{"formula": "SrMgO4", "sg": "No. 14", "xc": "LDA", "conduction-band effective mass [m_0]": 1.20}